DFT results

orthorhombic Ca3Pd4As4(112) (Pmmm) | RPBE (remark: on (112), next to As and Ca, at a higher saddle than the lowest, with the bond at 1.64 Å) | O2 dissociation TS energy (RPBE) -1.58 eV